Computed values

According to r²SCAN, the (001) surface plane of tetragonal Ti2VCN2 [I4/mmm, no. 139] (12.7-Å-thick slab) has a specific surface energy of 1.11 J m⁻².